Calculated properties

ZrMoTiSe3Te3 (space group Cm, #8) / r2SCAN+rVV10 / volume 25.3 A^3/atom
LaPt3Sb(100) slab (space group I4mm, #107), thickness t = 6.2 Å / PET-OMat-S (machine-learned potential) / specific surface energy 0.82 J m-2
Ba3LaTi4O12 (space group P4/mmm, #123), Hf_Ba (site 2 of 3), site fraction 1/6 / DFT-HSE06 (remark: doubtful: it includes the strain energy of another functional's geometry) / substitutional energy 3.00 eV
InAlCl6 (space group C2), sheet, 2 layers / HISS / ionisation energy 9.51 eV
NbMo2Al8 (space group C2/m) / DFT-PBEsol / volume 15.2 A^3/atom
Zr2Cu3Ga (space group Fmmm, #69) / DFT-PBEsol / volume 15.2 A^3/atom
FePd8 (space group I4/mmm, #139) / DFT-r2SCAN / calculated energy gap 0.00 eV
Sc3ZnGa2 (space group P-3m1, #164) / DFT-r2SCAN / density of states within about 0.4 eV of the Fermi energy 0.525 states/eV per atom